Within r2SCAN, the Cu Σ9(114) GB (model 2) with an interstitial S atom at position 2 is found to have a GB segregation energy E_seg per defect of -0.16 eV, a γ_GB of 0.68 J/m2, a grain boundary excess volume of 0.762 angstrom and a specific grain boundary resistance of 0.479 fΩ m².
Within LDA (Quantum ESPRESSO, on a learned potential's structure, mesh ang: 32), a Σ3(111) GB in Ir with Si segregated to the large-volume substitutional site in a 3-fold supercell is found to have a GB segregation energy E_seg per defect of -0.0600 eV.
Within LDA (Quantum ESPRESSO, on a learned potential's structure, mesh ang: 32), the Σ5(310) GB of Mo with the loose-site Mo atom replaced by S is found to have a GB segregation energy E_seg per defect of -2.15 eV and a γ_GB of -0.42 J/m2.
a Σ5 (100) twist grain boundary in Cu with C at interstitial site 1 and substitutional S at the tight site was studied in PET-MAD (a learned potential), where its GB segregation energy E_seg per defect equals -0.51 eV and its grain boundary excess volume equals 0.814 angstrom.
a Σ3(112) grain boundary in W with H at interstitial site 1 and substitutional P at the loose site, in a 3-fold supercell was studied in r2SCAN (our DFT code, on a learned potential's structure, mesh ang: 24), where its GB segregation energy E_seg per defect equals -0.42 eV and its γ_GB equals 0.52 J/m2.
Within r2SCAN (VASP, on a learned potential's structure, cutoff ev: 450, mesh ang: 32), a Σ11(113) grain boundary in Cu with C at interstitial site 1 (3-fold supercell) is found to have a GB segregation energy E_seg per defect of -0.72 eV.
Within LDA (VASP, on a learned potential's structure, mesh ang: 32), Rh Σ11(113) GB + P_Rh at the loose site is found to have a GB segregation energy E_seg per defect of -0.81 eV.
a Σ3 (110) twist boundary in molybdenum with oxygen replacing the host atom at the large-volume site was studied in r2SCAN, where its GB segregation energy E_seg per defect equals -0.9 eV, its γ_GB equals 0.0100 J/m2 and its grain boundary excess volume equals 0.689 angstrom.
the S-doped Ru (11-21) GB (interstitial positions 1 and 2 plus the large-volume and small-volume substitutional positions) was studied in HSE06 (our DFT code, on a learned potential's structure, coarse mesh), where its GB segregation energy E_seg per defect equals -2.09 eV.
Within r2SCAN, a (10-12) grain boundary in Ru with O in hole 1 is found to have a GB segregation energy E_seg per defect of -2.07 eV, a γ_GB of -0.933 J/m2, a grain boundary excess volume of 0.511 angstrom and a specific grain boundary resistance of 0.749 fΩ m².
Within PET-MAD (a learned potential, grain ang: 18, relaxed ang: 12), a Σ11(113) grain boundary in Ir with N in hole 1, in a 2-fold cell is found to have a GB segregation energy E_seg per defect of 0.44 eV, a γ_GB of 0.74 J/m2 and a grain boundary excess volume of 0.330 angstrom.
Within r2SCAN (VASP, on a learned potential's structure, grain ang: 15, mesh ang: 32, relaxed ang: 10), the Σ3(111) GB in Mo with a vacancy at its large-volume site is found to have a GB segregation energy E_seg per defect of -3.07 eV.